Simulation summary

Ba2FeTaO6 (barium iron tantalate) (space group Fm-3m, no. 225) by r2SCAN+U and HSE06 => optical dielectric constant 4.83, ionic contribution to the dielectric constant 42.7, index of refraction (n) 2.20, n_max − n_min 0.000, sub-gap reflectivity R 0.140, αe 17.9 Å³ per formula unit